## FePt2 (I4/mmm), (101) surface, 13.2 Å film
MS1 results
remark: doubtful: it includes the strain energy of another functional's geometry
surface energy: 2.17 J/m2

## YPt2GaGe (P4/nmm), (100) surface, 4.1 Å film
DFT (PBEsol) results
surface energy: 1.22 J/m2

## ZnGaSnSb3 (Imm2), (100) surface, 8.8 Å film
BEEF-vdW results
remark: doubtful: it includes the strain energy of another functional's geometry
surface energy: 0.47 J/m2

## yttrium tungsten nitride YWN3 (C2/c, #15), (001) face, 5.8 Å film
PET-MAD-S 1.6 (machine-learned potential) results
surface energy: 1.49 J/m2

## magnesium copper indium telluride MgCuInTe3 (Cm, #8), (010) face, 8.9 Å film
PET-OMat-S (machine-learned potential) results
surface energy: 0.28 J/m2

## potassium thallium gold telluride KTlAu2Te2 (P-3m1, #164), (11-20) face, 4.7 Å film
r2SCAN meta-GGA results
surface energy: 0.18 J/m2

## Ta-W compound Ta10W (C2/m, #12), (100) face, 17.5 Å film
HSE06 hybrid DFT results
remark: doubtful: it includes the strain energy of another functional's geometry
surface energy: 2.87 J/m2

## YbB6 (Pm-3m), (110) surface, 8.7 Å film
r2SCAN meta-GGA results
surface energy: 3.29 J/m2